Within MS1, La5PSe4 (I4/mmm) (remark: doubtful: it includes the strain energy of another functional's geometry) is found to have a formation energy of -2.01 eV per atom.
Within HSE, Cd2Ge2PAs3 (C2) is found to have a formation energy of -0.15 eV per atom.